- D024 HfPt3 in P63/mmc: r2SCAN + spin-orbit coupling (remark: The undoped crystal's own electrons and holes change the coefficient by 10 μV/K or more up to 10²⁰ per cm³ at 300 K, up to 10²¹ at 600 K and up to 10²¹ at 900 K, and the second set's often at heavier doping and lower temperature too. Those values, of which some even have their sign reversed, hang on the overlap, and on giving electrons and holes the same relaxation time. HSE06 gives these bands no gap) σ/τ (undoped, 300 K) 62 ×10¹⁸ per Ω m s, σ/τ (undoped, 600 K) 63 ×10¹⁸ per Ω m s, σ/τ (undoped, 900 K) 66 ×10¹⁸ per Ω m s
- BaSrCa2Sb2O in I4mm: r2SCAN+rVV10 Ba-projected ⟨ω_ph⟩ 88 cm^-1, Sr-projected ⟨ω_ph⟩ 105 cm^-1, Ca-projected ⟨ω_ph⟩ 185 cm^-1, Sb-projected ⟨ω_ph⟩ 101 cm^-1, O-projected ⟨ω_ph⟩ 284 cm^-1
- monoclinic Sr6Se5S in C2/m, No. 12: r2SCAN+rVV10 (remark: without LO-TO splitting) ω_max(Γ) 196 cm^-1
- rhombohedral Sr5Ca3Te8 (strontium calcium telluride) in R-3m, No. 166, calculated at 600 K: r2SCAN+rVV10 cutoff frequency for 50% of the phonon heat transport 48 cm^-1, cutoff frequency for 90% of the phonon heat transport 90 cm^-1